DFT results

According to PBEsol+D3(BJ), CuClI [P1̄, no. 2] has a calculated band-gap energy of 0.0 eV.
According to rev-vdW-DF2, MnGeSe₄ [P2/m, no. 10] (spins alternating (010) planes) has a calculated band-gap energy of 0.0 eV.